First-principles data

compound; system; theory; remark; log10 of the uptake rate on TiN(100) over that on Si3N4 at 150 °C; log10 of the uptake rate on TiN(100) over that on Si3N4 at 250 °C; log10 of the uptake rate on TiN(100) over that on Si3N4 at 350 °C
clean TiN(100) slab versus an a-Si3N4 slab with mixed termination (4.3 NH2 + 4.3 NH per nm²); "initial uptake of (1-ethyl-1,4-cyclohexadiene)(ethylbenzene)ruthenium after the inhibitor acetic acid (100 Pa; a layer with a one-molecule gap in each cell wherever it stays), precursor pressure of 10 Pa"; transition-state theory on r2SCAN+rVV10 (no better than guessing on published processes); "this method missed its lab check on sticking probabilities; first steps on ideal surfaces, not a film's selectivity; one patch of a glass that a learned potential made; the slab has a lower form; this approach missed its lab check on selectivity; uptake on Si3N4 is rough; uptake on TiN(100) is rough"; -8.0; -7.7; -7.5